First-principles data

compound  system  theory  remark  solute segregation energy, referenced to a substitutional site in bulk CuAl2 (negative values favour segregation) [eV]
Zn substituting for Al at the Σ5 (310)[001] symmetric tilt grain boundary in θ-CuAl2  substituting on the most open Al site, one solute atom per 0.91 nm²  r2SCAN  not checked against measurements  -0.19